DFT results

- Si (elemental silicon), tin–cobalt defect pair (Sn_Si–Coᵢ), charge +1, spin 1, about C2v symmetry, nucleus: Si with 4 Si at 2.35 to 2.36 Å, 4.48 Å from the atom with the most spin, mean of 2 alike: r²SCAN on HSE06 geometries (remark: the isotropic part lacks core polarization) Si-29 contact hyperfine constant -3.94 MHz, A_dip(²⁹Si) (A∥ = A_iso + 2A_dip) -0.62 MHz
- 4H-carborundum, silicon–titanium defect pair (Si_C–Ti_Si), 4H polytype, charge +1, spin 1/2, on the quasi-cubic site of C and the quasi-cubic site of Si, about C3v symmetry, nucleus: Si with 4 C at 1.89 to 1.90 Å, 3.36 Å from the atom with the most spin: DD-PBE0 on HSE06 geometries (remark: the isotropic part lacks core polarization) Si-29 contact hyperfine constant -15.8 MHz, A_dip(²⁹Si) (A∥ = A_iso + 2A_dip) -0.32 MHz
- zinc-blende SiGe (F-43m), Hg on Si's site, an ordered alloy, charge 0, spin 1, about C3v symmetry, nucleus: Si with 4 Ge at 2.39 to 2.41 Å, 2.39 Å from the atom with the most spin, mean of 6 alike: hybrid DFT (HSE06) (remark: the ground state is unsure; the isotropic part lacks core polarization) Si-29 contact hyperfine constant -1.28 MHz, A_dip(²⁹Si) (A∥ = A_iso + 2A_dip) -2.04 MHz
- beta-trisilicon tetranitride (P6₃/m, no. 176), rhodium incorporated on the silicon sublattice, charge -1, spin 1, about C1 symmetry, nucleus: Si with 4 N at 1.68 to 1.77 Å, 2.85 Å from the atom with the most spin: PBEsol on HSE06 geometries (remark: the isotropic part lacks core polarization) Si-29 contact hyperfine constant 3.25 MHz, A_dip(²⁹Si) (A∥ = A_iso + 2A_dip) -0.71 MHz
- alpha-quartz silicon(IV) oxide, hafnium–tin defect pair (Hf_Si–Sn_Si), charge -1, spin 1/2, about C1 symmetry, nucleus: Si with 4 O at 1.59 to 1.64 Å, 3.03 Å from the atom with the most spin: DD-PBE0 on HSE06 geometries (remark: a lower, rearranged state exists; the isotropic part lacks core polarization) Si-29 contact hyperfine constant 9.51 MHz, A_dip(²⁹Si) (A∥ = A_iso + 2A_dip) -0.47 MHz
- HfSiO4 (I41/amd), Ti on Hf's site next to a vacancy of O, charge +1, spin 1/2, about Cs symmetry, nucleus: Si with 4 O at 1.62 to 1.63 Å, 3.46 Å from the atom with the most spin: hybrid DFT (HSE06) (remark: the isotropic part lacks core polarization) Si-29 contact hyperfine constant -5.56 MHz, A_dip(²⁹Si) (A∥ = A_iso + 2A_dip) -0.68 MHz